Within SevenNet-l3i5 (machine-learned potential), cubic Nb12Fe2PdRu (Fm-3) is found to have a ΔE_mix vs. Pm-3 Nb6FeRu and Pm-3 Nb6FePd of -2.918 meV atom⁻¹.